compound & symmetry & functional & remark & result \\
\hline
W2MoTe2Se4 & P3m1 & r2SCAN+rVV10 & - & in-plane electron effective mass m*$_{ab}$ 0.49 m_0 \\
Ca3AgGa3Si2 & P-62m & r2SCAN & - & plasma frequency ω$_p$ 3.20 eV; rms band velocity at the Fermi level 6.79 ×10⁵ m/s; ρ$_0$ × λ 33.6 ×10⁻¹⁶ Ω m²; min. plasma freq. 3.12 eV; highest plasma frequency ω$_p$ in any direction 3.35 eV; resistivity scaling figure of merit ρλ for the best axis 28.1 ×10⁻¹⁶ Ω m² \\
Rb$_3$Co(NO$_3$)Cl$_4$ & Pnma, No. 62 & r2SCAN+U & - & mean Rb Bader volume 27.7 Å³; mean Co Bader volume 12.8 Å³; mean N Bader volume 6.0 Å³; mean Cl Bader volume 36.1 Å³; mean O Bader volume 16.4 Å³ \\
intermetallic AgAu$_4$ & Immm, No. 71 & r2SCAN & - & volume-normalized absorption cross section of a small nanosphere in water (400–700 nm) 35 μm²/μm³; volume-normalized absorption cross section of a small nanosphere in water (700–1350 nm) 0.76 μm²/μm³ \\
Fr$_2$AuCl$_5$ (francium gold chloride) & I4mm, No. 107 & r2SCAN+rVV10 & - & n-type DOS effective mass 5.5 m_0; effective DOS N$_c$ (T = 300 K) 3.2e+20 cm⁻³; splitting between the lowest and second-lowest conduction bands 3.65 eV; valence-band hole effective mass 2.5 m_0; DOS effective mass m*$_{DOS}$ (holes) 3.1 m_0; effective density of states for holes at T = 300 K 1.3e+20 cm⁻³ \\
12442-type KCa$_2$Fe$_4$As$_4$F$_2$ & - & r2SCAN & - & bulk modulus B$_0$ 52 GPa \\
Sr3NiAs2 & Pnma & r2SCAN+rVV10 & - & Ni 3d electron count per atom (filled states) 9.1; DOS-weighted average of E − E$_F$ over occupied Ni 3d states -1.34 eV; As 4s electron count per atom (filled states) 1.8; DOS-weighted average of E − E$_F$ over occupied As 4s states -10.68 eV; As 4p electron count per atom (filled states) 4.7; DOS-weighted average of E − E$_F$ over occupied As 4p states -2.69 eV \\
Pd$_3$Te$_2$Se$_2$ & C2/m, No. 12 & r2SCAN & - & R at λ = 450 nm 68 %; R at λ = 550 nm 70 %; R at λ = 633 nm 72 %; R at λ = 650 nm 72 % \\
intermetallic La$_2$MgPt$_3$Zn$_4$ & P$\bar{4}$m2, No. 115 & r2SCAN & - & magnitude of the Mg quadrupole coupling constant 0.466 MHz; Mg NQR frequency ν$_{NQR}$ (highest line) 0.140 MHz \\
V$_2$S$_3$ (vanadium sulfide) & P2$_1$/m, No. 11 & r2SCAN & - & T$_{MFA}$ 589 K; Weiss temperature 299 K; magnon bandwidth 321 meV; maximum magnon velocity 19 km s⁻¹ \\
intermetallic Mg$_4$Zn$_2$In & R$\bar{3}$m, No. 166 & r2SCAN & - & N(E$_F$) 0.38 per eV per atom \\
Na$_3$TmBr$_6$ (sodium thulium bromide) & C2, No. 5 & HSE06 & 4f levels left out & calculated E$_g$^dir 5.86 eV \\
Y2NiSn3 & Cm & r2SCAN & - & C$_{44}$ 38.7 GPa; C$_{55}$ 29.6 GPa; C$_{66}$ 37.3 GPa; C$_{15}$ -6.5 GPa; C$_{25}$ 8.3 GPa; C$_{35}$ -1.9 GPa \\
Ta3Se2 & Aem2 & r2SCAN+rVV10 & - & pressure coefficient of the band gap dE_g/dP -2.7 meV/GPa; calculated hydrostatic deformation potential of the gap (dE_g/dlnV) 0.25 eV; calculated V(∂E$_g$^dir/∂V) 0.25 eV; B 92.5 GPa \\
CaLaMgNbO$_6$ & Cm, No. 8 & HSE06 & - & calculated E$_g$^dir 5.22 eV; calculated band gap including spin-orbit coupling 5.16 eV \\
intermetallic LaMgBi$_3$ & Pbcm, No. 57 & r2SCAN+rVV10 & - & mean Bader effective charge Q$_B$ of La 1.44 e; mean Bader effective charge Q$_B$ of Mg 1.48 e; mean Bader effective charge Q$_B$ of Bi -0.97 e \\
NpTeO$_6$ & R$\bar{3}$, No. 148 & r2SCAN & - & volume 14 A^3/atom \\
Tl$_2$PbPaCl$_8$ (thallium lead protactinium chloride) & Pmmm, No. 47 & r2SCAN+rVV10 shifted to the HSE06 gap & - & refractive index at 589 nm for light polarized along a 1.93; n$_b$(589 nm) 1.95; n (E ∥ c, λ = 589 nm) 1.94 \\
MgPt4In3 & I4/mmm & r2SCAN & - & bandwidth of hyperbolic dispersion 0.00 eV; mean imaginary part of the interband dielectric function from 800 to 2500 nm 17 \\
K3Tl2CaO6 & C2/m & r2SCAN & - & volume 16 A^3/atom \\
ScZrCS & P6$_3$mc, No. 186 & r2SCAN & - & Sc 3d electron count per atom (filled states) 1.8; DOS-weighted average of E − E$_F$ over occupied Sc 3d states -3.07 eV; Zr 4d electron count per atom (filled states) 2.8; C 2p electron count per atom (filled states) 3.4; DOS-weighted average of E − E$_F$ over occupied C 2p states -2.83 eV; S 3p electron count per atom (filled states) 4.7 \\
C$_{13}$H$_{14}$N$_4$O$_4$ & P$\bar{1}$, No. 2 & r2SCAN+rVV10 & - & nearest-neighbour C–C distance 1.38 Å \\
intermetallic Ca$_2$Ir$_2$ZnSn$_3$ & Cm, No. 8 & r2SCAN & - & C$_{11}$ 104 GPa; C$_{12}$ 45.3 GPa; C$_{13}$ 42.8 GPa; C$_{22}$ 152 GPa; C$_{23}$ 83.8 GPa; C$_{33}$ 109 GPa \\
Pt12In3Bi & P4/mmm & r2SCAN & - & CIE L* 83; a* (CIELAB colour) 2; yellowness (b*) 1; C*$_{ab}$ 2 \\